DFT results

[DFT-r2SCAN] ZrPdGe (space group Pnma), (001) surface, 11.5 Å film: mean nearest-neighbour distance = 2.617 angstrom, distance between the top and bottom atomic planes of the slab = 10.15 angstrom, smallest interatomic separation = 2.518 angstrom
[DFT-r2SCAN] Ta6W5Al(001) (space group Immm, orthorhombic), film thickness 20.5 Å: mean nearest-neighbour distance = 2.750 angstrom, distance between the top and bottom atomic planes of the slab = 18.26 angstrom, smallest interatomic separation = 2.669 angstrom
[DFT-r2SCAN] Ga6PAs5(010) (space group Cm, monoclinic), film thickness 11.9 Å: mean nearest-neighbour distance = 2.404 angstrom, distance between the top and bottom atomic planes of the slab = 10.46 angstrom, smallest interatomic separation = 2.342 angstrom
[DFT-r2SCAN] Y5Bi4S(001) (space group I4/m, tetragonal), film thickness 9.2 Å: mean nearest-neighbour distance = 2.979 angstrom, distance between the top and bottom atomic planes of the slab = 6.627 angstrom, smallest interatomic separation = 2.783 angstrom
[DFT-r2SCAN] Pd2AsTe(010) (space group P21/c, monoclinic), film thickness 6.4 Å: mean nearest-neighbour distance = 2.514 angstrom, distance between the top and bottom atomic planes of the slab = 5.534 angstrom, smallest interatomic separation = 2.399 angstrom
[DFT-HSE06] Cs2AgAuCl6 (space group I4/mmm), (100) surface, 7.2 Å film: mean nearest-neighbour distance = 2.569 angstrom, distance between the top and bottom atomic planes of the slab = 7.048 angstrom, smallest interatomic separation = 2.291 angstrom
[DFT-r2SCAN] Ti3V2N4(001) (space group C2/m, monoclinic), film thickness 6.2 Å: mean nearest-neighbour distance = 1.948 angstrom, distance between the top and bottom atomic planes of the slab = 4.425 angstrom, smallest interatomic separation = 1.863 angstrom
[DFT-PBEsol] HgSn3SbP(010) (space group P21/m, monoclinic), film thickness 7.9 Å: mean nearest-neighbour distance = 2.724 angstrom, distance between the top and bottom atomic planes of the slab = 6.492 angstrom, smallest interatomic separation = 2.569 angstrom